DFT results

1. Mg2ZnHgSe2Te2 [Amm2, no. 38]: LDA (remark: doubtful: it includes the strain energy of another functional's geometry) energy of mixing from Zn3HgSe2Te2 and Mg3HgSe2Te2 in the Amm2 structure 11.91 meV/atom